First-principles data

a collision-limit estimate on CCSD(T)//PBE0-D3(BJ) run on gas-phase reaction La(allyl)3 → La(allyl)2 + allyl (remark: not checked against measurements; the program warned about an electronic state) finished: log10 of an upper bound on the high-pressure rate constant in s⁻¹ (200 °C) = -13.2, log10 of an upper bound on the high-pressure rate constant in s⁻¹ (300 °C) = -7.5, log10 of an upper bound on the high-pressure rate constant in s⁻¹ (400 °C) = -3.5
HSE06 run on polar orthorhombic hafnium oxide (Pca2_1, #29), point defect Ti_i, atoms exchanged with reservoirs of the pure elements (remark: a lower state may be missing; a hybrid suits this metal reservoir poorly; not checked against measurements) finished: formation energy with Fermi level in mid gap = 1.38 eV, most stable charge with Fermi level in mid gap = 3 e, formation energy with Fermi level at valence band top (charge +4) = -10.37 eV, formation energy with Fermi level at valence band top (charge +3) = -7.73 eV, formation energy with Fermi level at valence band top (charge +2) = -4.42 eV, formation energy with Fermi level at valence band top (charge +1) = -0.05 eV
rev-vdW-DF2 run on the reaction cyclo[CH(SiCl)CHCHCHCH]* → cyclo[CH(Si)CHCHCHCH]* + Cl* on Si-terminated TaSi2(10-12) finished: Cl-Si distance in the transition state (breaking bond) = 3.03 Å, magnitude of the transition state's imaginary frequency (rigid slab) = 55 cm-1, net Bader charge on the adsorbate in the transition state = -1.99 e, zero-point correction to the forward barrier = -0.02 eV
HSE06 on r2SCAN geometries run on amorphous In-Ga-Zn oxide (In:Ga:Zn = 4:2:3), O atom (bonded to 2 In and 1 Zn; to 3 In and 1 Zn without the defect; 2.57 Å from the defect) at an O vacancy holding one H (charge -1; as H on metal; the missing O was bonded to 1 In, 1 Ga and 2 Zn; nearest metals Ga at 1.7 Å, Zn at 2.1 Å, In at 2.5 Å, Zn at 2.9 Å and Zn at 3.5 Å) (remark: such values missed their lab check; a learned potential made the glass; it may ionize in a larger cell; metals trap two of the electrons, and in HSE06 such forms are almost never as stable as charge +1) finished: quadrupole coupling C_Q of ¹⁷O = 4.63 MHz
HSE06-D3(BJ)//r2SCAN+rVV10 run on α-AlF3(01-12), 5c site, reaction Al* + 3 F* + en(g) → Al vacancy + AlF3(en)(g) (en = ethylenediamine) at a top Al atom (originally bonded to 5 F), 1.92 nm² surface cell (remark: not checked against measurements) finished: overall reaction energy per atom removed = 3.14 eV
r2SCAN+rVV10 run on Pr-doped monoclinic ZrO2 (P21/c) with Pr on 6.25% of cation sites and charge-compensating vacancies on 1.56% of O sites, fully relaxed, single Zr30Pr2O63 SQS (remark: not checked against measurements) finished: mean optical permittivity = 4.86
r2SCAN run on amorphous In-Ga-Zn oxide (In:Ga:Zn = 2:1:2), 13 O atoms (those within 4 Å of the defect) at an O vacancy (charge 0; the missing O was bonded to 3 In and 1 Ga; nearest metals Ga at 1.8 Å, In at 2.0 Å, In at 2.4 Å, In at 2.5 Å and Ga at 3.5 Å) (remark: not checked against measurements; a learned potential made the glass) finished: mean initial-state O 1s binding-energy shift (relative to the same atoms without the defect) = 0.08 eV
r2SCAN+rVV10 run on non-crystalline Si3N4 with 4.3 surface NH2 and 4.3 surface NH per square nanometer, reaction Ru(tmm)(CO)3 → Ru(tmm)(CO)2* + CO (Ru(tmm)(CO)3 = tricarbonyl(trimethylenemethane)ruthenium) at a full inhibitor layer of butanal (bound by butanal → C4H8O*; 0.9 per nm²), 1.16 nm² supercell (remark: not checked against measurements; an unconfirmed saddle; its edge-sharing tetrahedra may be unusually reactive; one patch of a glass that a learned potential made; the slab has a lower form) finished: transition-state energy (relative to the separated reactants) = 0.93 eV, activation barrier (from the adsorbed state) = 1.68 eV, shift of the transition-state energy by the inhibitor (inhibited less uninhibited surface, each at its best site) = 0.01 eV
LAK on r2SCAN geometries run on amorphous InGaZnO4 of low density (5.53 g/cm³), O atom (bonded to 1 In, 1 Ga and 1 Zn; 2.79 Å from the defect) at an O vacancy holding one H (charge -1; as H on metal; the missing O was bonded to 4 In; nearest metals In at 1.9 Å, In at 2.0 Å, In at 2.5 Å, In at 2.7 Å and Ga at 3.6 Å) (remark: such values missed their lab check; a learned potential made the glass; metals trap two of the electrons, and in HSE06 such forms are almost never as stable as charge +1; includes a lasting rearrangement of the glass) finished: quadrupole coupling C_Q of ¹⁷O = 4.57 MHz
rev-vdW-DF2//r2SCAN+rVV10 run on pyridine adsorbed on AlN(0001), with NH2 on three in four of the top Al atoms and NH3 on the rest, molecular adsorbate, areal density 1.00 nm⁻² (remark: not checked against measurements; the slab has an unscreened polarization field) finished: adsorption energy (negative if bound) = -0.44 eV
r2SCAN run on ZrN (zirconium nitride) (Fm-3m, #225), Li diffusion via vacancies, substitutional on the Zr site, paired with V_Zr (remark: this method missed its lab check) finished: activation energy of diffusion at a fixed vacancy concentration = 3.39 eV
r2SCAN run on amorphous In-Ga oxide (In:Ga = 1:5), O atom (of a hydroxyl; neighbours Ga at 1.86 Å (which has 4 O), Ga at 1.96 Å (5 O); H at 0.982 Å; 0.98 Å from the defect) at interstitial H (charge +1; as a hydroxyl; nearest metals Ga at 2.3 Å, Ga at 2.4 Å, Ga at 2.5 Å, Ga at 2.8 Å and Ga at 3.4 Å) (remark: such values missed their lab check; a learned potential made the glass; includes a lasting rearrangement of the glass) finished: quadrupole coupling C_Q of ¹⁷O = 7.42 MHz, field-gradient asymmetry η = 0.31
TASK on r2SCAN geometries run on 3C-SiC (F-43m) with Ga on 6.25% of the C sites (3.0×10²¹ cm⁻³), periodic array of neutral dopants, at the undoped r2SCAN lattice, no spin-orbit coupling (remark: not checked against measurements; its carriers are neither clearly free nor bound; the valence band edge is ill-defined) finished: calculated mean energy of the majority-spin Ga p level in the gap (above the valence band edge) = 0.94 eV, calculated bottom of the majority-spin Ga p level in the gap (above the valence band edge) = 0.50 eV, calculated top of the majority-spin Ga p level in the gap (above the valence band edge) = 1.37 eV, filling of the majority-spin Ga p level in the gap = 87 %, share on Ga of the majority-spin Ga p level in the gap = 32 %
LDA run on Gd-substituted GaN in the zinc blende structure, with a Gd cation site fraction of 4.17%, fully relaxed, single Ga46Gd2N48 SQS (remark: the same calculation in HSE06 missed its lab check; 4f levels left out) finished: calculated band gap (counting any defect levels) = 2.0 eV
PBE0-D3(BJ) run on gas-phase reaction MoCp(allyl)(CO)2 → MoCp(allyl)(CO) + CO finished: Mo-C distance to the leaving ligand in the reactant = 1.938 Å, total Wiberg-Mayer bond order to the leaving ligand = 1.12, relaxed force constant of the bond that breaks = 322 N/m, Bader charge on the leaving ligand in the reactant = -0.34 e, electronic dissociation energy to unrelaxed fragments = 276 kJ/mol
ωB97M-V/SMD//B3LYP-D4 run on first transition state in the aqueous cleavage of the Si-Ge bond of Si(OSiH3)2(GeH3)-GeH3 (a cluster model of SiGe under its native oxide) by HF, 3 further explicit waters, etchant at 1 mol/L, associative path; at this point: Si-F forms and 2 H transfers finished: Si-Ge Wiberg bond order (bond to the leaving group) = 0.91, intrinsic atomic orbital charge on the central Si = 1.15 e, intrinsic atomic orbital charge on the leaving Ge = 0.17 e, Si-F Wiberg bond order (forming bond) = 0.32
scalar-relativistic MP2 run on single gas-phase pair of neutral V and Ru atoms, lowest state found, head-on (180° c.m. scattering), c.m. energies (remark: not checked against measurements; less sure, as one determinant describes the pair poorly; far from CCSD(T), as second order isn't enough) finished: distance of closest approach (at 1 eV) = 1.388 Å, distance of closest approach (at 3 eV) = 1.363 Å
ωB97M-V/C-PCM//B3LYP-D4 with no outer waters run on NH3 binding to [Ir(NH3)5(H2O)]³⁺ in water (giving [Ir(NH3)6]³⁺ + H2O) (remark: the same calculation in ωB97M-V/SMD missed its lab check) finished: log10 of the binding constant at 25 °C = 11.6
r2SCAN run on single N-for-O substitution in an amorphous oxide with cation composition In:Ga:Zn = 5:1:3, averaged over sites (remark: a learned potential made the glass; not checked against measurements, and a related check on crystals missed; a single hole may be bound too weakly) finished: effective correlation energy U = 0.33 eV
LAK on r2SCAN geometries run on amorphous indium gallium zinc oxide with an atomic ratio of In:Ga:Zn = 10:1:1, O atom (bonded to 3 In at 2.05 to 2.07 Å), defect-free quenched configuration #3 (remark: such values missed their lab check; a learned potential made the glass) finished: quadrupole coupling C_Q of ¹⁷O = 5.18 MHz
PBEsol run on rutile TiO2 with 2 Al_Ti and 1 V_O per 8-f.u. cell, lowest arrangement found, (110) film strained 50% of the way to the lattice of SnO2, space group P1 (remark: not checked against measurements; its symmetry isn't settled) finished: strain energy relative to the stress-free cell = 91.9 meV per formula unit, mean in-plane stress (positive if tensile) = 11.8 GPa, strain imposed on the film's plane through the basal lattice constant (positive if tensile) = 2.43 %, strain imposed on the film's plane through lattice constant c (positive if tensile) = 4.48 %
B2GP-PLYP-D3(BJ)//ωB97X-D3(BJ) run on gas-phase dissociative ionization e⁻ + GaMe(PH3) → GaMe + PH3⁺ + 2 e⁻ (remark: not checked against measurements) finished: thermochemical threshold energy at 0 K = 9.83 eV
RPBE//rev-vdW-DF2 run on dissociation of adsorbed CNH into adsorbed CN and H on Ru(10-15) (remark: not checked against measurements) finished: reaction energy (each species adsorbed separately) = -0.19 eV
B2GP-PLYP-D3(BJ)//ωB97X-D3(BJ) run on the gas-phase dissociative electron attachment e⁻ + TeH(SMe) → TeH⁻ + SMe (remark: not checked against measurements) finished: thermochemical threshold energy at 0 K = 0.08 eV
binary-encounter-Bethe (BEB) theory on Hartree-Fock orbitals with an ωB97M-V threshold run on gaseous RuHCl, name: chlorohydridoruthenium (remark: not checked against measurements; Hartree-Fock's electronic state may differ from DFT's; a ground state's spin is unsure) finished: total electron-impact ionization cross section at 10 eV = 0.00254 Å², total electron-impact ionization cross section at 12 eV = 0.219 Å², total electron-impact ionization cross section at 15 eV = 1.42 Å², total electron-impact ionization cross section at 20 eV = 3.45 Å², total electron-impact ionization cross section at 30 eV = 6.02 Å², total electron-impact ionization cross section at 50 eV = 7.95 Å²
r2SCAN+rVV10 run on freestanding ZrO2 membrane with (101) faces and 8 cation layers, derived from the polar oIII polymorph (Pca2_1), polar c axis, 1 HCl adsorbed on each surface per 37 Å² cell, surfaces labeled by the as-cut polarization (remark: not checked against measurements; the film left that phase as it relaxed, and what it became depends on the search) finished: mean bond length in cation layer 1 (counted from the polarization's positive face) = 2.145 Å, mean bond length in cation layer 2 (counted from the polarization's positive face) = 2.141 Å, mean bond length in cation layer 3 (counted from the polarization's positive face) = 2.142 Å, mean bond length in cation layer 4 (counted from the polarization's positive face) = 2.144 Å, mean bond length in cation layer 5 (counted from the polarization's positive face) = 2.144 Å, mean bond length in cation layer 6 (counted from the polarization's positive face) = 2.145 Å
ωB97M-V/C-PCM//B3LYP-D4 run on aqueous cleavage of the Si-O bond of Si(OH)3-OAl(OH)3⁻ (a cluster model of a silicate of Al) by HF, 3 extra explicit H2O, [etchant] = 1 M, associative pathway (remark: this method missed its lab check; the metal has fewer neighbors than in many solids, so may react far more easily than its film; the metal may hold too few waters; forms with a further bridge, which can be much lower, were left out) finished: Gibbs energy barrier at 25 °C (largest rise from the reactants or any minimum reached first) = 66.3 kJ/mol, log10 of the Eyring rate per bond in s⁻¹ (25 °C, 1 mol/L of etchant) = 1.2
HSE06 on r2SCAN geometries run on amorphous In-Ga-Zn oxide (In:Ga:Zn = 2:2:1), Ga atom (bonded to 4 O; 3.11 Å from the defect) at interstitial H (charge -1; as H on metal; nearest metals Zn at 1.8 Å, In at 1.8 Å, Ga at 2.5 Å, Ga at 3.1 Å and In at 3.2 Å) (remark: such values missed their lab check; a learned potential made the glass; usually not the lowest form at this charge) finished: quadrupole coupling C_Q of ⁷¹Ga = 27.9 MHz
ωB97M-V/SMD//B3LYP-D4 with 12 explicit outer waters run on aqueous [Pb(OH)3]⁻, trigonal pyramidal, singlet finished: mean total intrinsic atomic orbital charge on the outer waters = -0.55 e
transition-state theory on r2SCAN+rVV10 run on bare TiN(100) slab, reaction ethanedithiol → C2H5S2* + H* (by S-H scission, with the H going to the surface's N; ethanedithiol = 1,2-ethanedithiol), 1.16 nm² supercell, gas pressure 10 Pa (remark: this method missed its lab check on sticking probabilities; its electronic state is in doubt; the product can fall back, so it assumes a further step that takes 1 s) finished: log10 of the net rate per site in s⁻¹, ignoring competing reactions (150 °C) = 2.8, log10 of the net rate per site in s⁻¹, ignoring competing reactions (250 °C) = 0.1, log10 of the net rate per site in s⁻¹, ignoring competing reactions (350 °C) = -2.1, log10 of the net rate per site in s⁻¹, ignoring competing reactions (450 °C) = -3.6
r2SCAN+rVV10 run on Al-doped antipolar orthorhombic Pbca Hf0.5Zr0.5O2 with 6.25% Al on the cation sites and 1.56% charge-compensating O vacancies on the O sites, εxx = εyy = +3% referred to the polar phase's (001) plane, this phase's own lowest-energy orientation, one SQS realization, Hf15Zr15Al2O63 finished: effective coordination number of O = 3.3, mean bond length of O = 2.136 Å
r2SCAN run on Al-terminated D022 Al3V(001) with a flat, clean surface, 1×1 surface unit cell finished: relaxation of the top interlayer spacing (negative if it contracts) = -2.3 %